First-principles data

[r²SCAN] tetragonal Zn₅Ni₄Ir(110) [P4/mmm, tetragonal], t_film = 6.2 Å: work function = 4.88 eV
[r²SCAN+SOC] monoclinic RhLaGe(001) [C2/m, monoclinic], t_film = 5.2 Å: work function = 2.38 eV